Computed values

* PdHgRbBr5 (space group No. 15): r2SCAN+rVV10 quadrupole coupling size (Hg) 216 MHz, highest NQR line (Hg) 117 MHz
* La2AuZn4Al3 (space group P-4m2): r²SCAN quadrupole coupling size (Au) 57.8 MHz, highest NQR line (Au) 28.9 MHz
* IrRuF6 (space group No. 149): r²SCAN quadrupole coupling size (Ir) 21.6 MHz, highest NQR line (Ir) 10.8 MHz
* Au2Pd9Mo (space group No. 123): r²SCAN quadrupole coupling size (Au) 37.8 MHz, highest NQR line (Au) 18.9 MHz